First-principles data

Q: What does r²SCAN with HSE06 band edges give for the Co interstitial (Co_i) in wurtzite BeO in P6_3mc (at the chemical-potential limit giving the lowest formation energy, Δμ(Co) = 0 eV (elemental reference)) (remark: a lower state may be missing; an unsure finite-size correction; not checked against measurements)?
A: The formation energy in the +3 charge state with the Fermi level at the valence band maximum is -1.81 eV and the formation energy in the -3 charge state with the Fermi level at the valence band maximum is 34.63 eV.

Q: What does a mean-field microkinetic model on r²SCAN+rVV10//rev-vdW-DF2 (worse than guessing on published processes) give for thermal ALD of Al3Ti on Al-terminated Al3Ti(110) from Ti(N(CH3)2)4, then AlH3(N(CH3)3) (doses: 10 Pa for 2 s then 100 Pa for 10 s, with 5 s purges) (remark: this model missed its lab check; the model has no sink for the precursor's carbon, so any that stays limits growth; some by-products' volatility is assumed; saturation is unsure, as dense layers rebuild the surface; no growth of Al3Ti, with solid AlN favoured; that may be false, as this functional puts deposition too far uphill; the co-reactant alone keeps depositing its own metal; a gap in growth may be false, as a full layer can jam in the model)?
A: The net Al atom uptake per ALD cycle at 300 °C is 0.00 atoms/nm² and the net Ti atom uptake per ALD cycle at 300 °C is 0.00 atoms/nm².

Q: What does optB88-vdW//rev-vdW-DF2 give for the reaction Ru(chd)(CO)3(g) + 8 Al(CH3)3(g) → RuAl6(s) + 2 AlH(CH3)2(g) + C6H6(g) + 3 CO(g) + 20 CH3(g) (chd: 1,3-cyclohexadiene) (remark: this method missed its lab check, putting depositions too far uphill)?
A: The electronic energy change of the reaction, ΔE is 37.02 eV, the reaction free energy ΔG(T = 200 °C, pi = 1 bar for each gas) is 24.01 eV, the reaction free energy ΔG(T = 300 °C, pi = 1 bar for each gas) is 21.74 eV and the reaction free energy ΔG(T = 400 °C, pi = 1 bar for each gas) is 19.49 eV.

Task: estimate the HSE06 on r²SCAN geometries result for an H atom (neighbours Zn at 1.68 Å (which has 3 O), In at 1.94 Å (5 O); nearest O at 2.19 and 2.50 Å) at interstitial H (charge -1; as H on metal; nearest metals Zn at 1.7 Å, In at 1.9 Å, Zn at 2.5 Å, Ga at 3.0 Å and In at 3.1 Å) in amorphous oxide with a metal composition of In:Ga:Zn = 3:1:1 (remark: such values missed their lab check, which had only other elements; a learned potential made the glass; usually not the lowest form at this charge; the sign means little, as η is near 1).
Answer: ²H quadrupole coupling C_Q (eQV_zz/h) 0.038 MHz and EFG asymmetry parameter η 0.96

Q: What does rev-vdW-DF2 give for HCO_ads on copper (111) (remark: this method missed its lab check)?
A: The ΔEf (vs. CH4(g), H2O(g), H2(g)) is 2.50 eV.

Task: estimate the ωB97M-V//ωB97X-D3(BJ) result for the gas-phase dissociation RuOCl2 → RuCl2 + O (remark: not checked against measurements; a ground state's spin is unsure).
Answer: BDE(0 K) 4.04 eV

Task: estimate the r²SCAN+rVV10 result for a free-standing (111) film of 5 cation layers cut from polar orthorhombic (Pca21) Hf0.5Zr0.5O2 (polar axis c, Hf and Zr in alternate planes, with 6 H2O taken up on each face per 45 Å² cell) (remark: not checked against measurements).
Answer: average net Bader charge of 1-fold cation-coordinated H2O at the positive polar surface -0.02 e

Q: What does DD-r²SCAN give for P on Si's site next to interstitial H in beta-Si3N4 in P63/m (net spin 1 μB at charge -1 and 0 μB at charge -2) (remark: it has rearranged away from the named sites; one charge is never the lowest (negative U); such values missed their lab check)?
A: The vertical photoluminescence energy for electron capture at charge -1 is 0.93 eV, the vertical photoionization energy for electron emission from charge state -2 is 3.53 eV, the classical (Franck-Condon) emission energy for radiative hole capture at charge -2 is 3.42 eV and the vertical absorption energy for exciting a valence band electron to the defect at charge -1 is 6.02 eV.

Task: estimate the rev-vdW-DF2//r²SCAN+rVV10 result for the reaction [CH3O]* + Mo(PhEt)2 → [CH3O]Mo(PhEt)* + PhEt (Mo(PhEt)2 = bis(ethylbenzene)molybdenum) at a full inhibitor layer of trimethoxy(propyl)silane (bound by Si(nPr)(OMe)3 → SiC5H13O2* + CH3O*; 1.7 per nm²), less one molecule per cell, on clean TiN(100) (1.78 nm² supercell) (remark: not checked against measurements; its electronic state is in doubt).
Answer: reaction energy to the adsorbed products, relative to the separated reactants -1.22 eV and overall energy change of reaction from isolated reactants to isolated products -0.62 eV

Q: What does RPBE give for the Σ3 asymmetric tilt GB in fcc Ir, (110) plane of one grain facing (114) of the other, tilt axis [1-10] (remark: the same calculation in r2SCAN missed its lab check)?
A: The interfacial energy of the grain boundary is 1.035 J/m².

Task: estimate the ωB97M(2)//PBE0-D3(BJ) result for the gas-phase reaction Rh(Me-amd)(C2H4)2 → Rh(Me-amd)(C2H4) + C2H4 (Me-amd: N,N'-dimethylacetamidinato) (remark: not checked against measurements).
Answer: bond dissociation enthalpy, ΔH_298 173.6 kJ mol⁻¹

Task: estimate the r2SCAN meta-GGA result for a Zn atom (bonded to 5 O; 3.95 Å from the defect) at interstitial H (charge -1; as H on metal; nearest metals Ga at 1.7 Å, Ga at 1.7 Å, Ga at 2.8 Å, Ga at 3.1 Å and Zn at 3.3 Å) in amorphous In-Ga-Zn oxide (In:Ga:Zn = 2:1:1) (remark: such values missed their lab check; a learned potential made the glass; usually not the lowest form at this charge).
Answer: C_Q(⁶⁷Zn) 20.8 MHz and EFG asymmetry parameter η 0.56